Calculations on Pca2₁ Hf0.5Zr0.5O2 with 3.12% Ba on cation sites, compensated by vacancies on 1.56% of O sites (clamped to the polar phase's (111) plane at -3% biaxial strain, in its own lowest orientation, one quasi-random Zr16Hf15BaO63 cell) with r2SCAN+rVV10 yield an average effective coordination number of Ba of 6.9, an average bond length l_av of Ba of 2.570 angstrom, an average effective coordination number of Hf of 6.6, an average bond length l_av of Hf of 2.106 angstrom, an average effective coordination number of Zr of 6.6 and an average bond length l_av of Zr of 2.123 angstrom.